Simulation summary

| Formula | Space group | System | Theory | Remark | Substitutional energy [eV] |
|---|---|---|---|---|---|
| SrFe<sub>2</sub>NAs | #63 | phosphorus at the arsenic position (PAs), on 1 of 6 sublattice sites | HSE06 | doubtful: it includes the strain energy of another functional's geometry | -18.68 |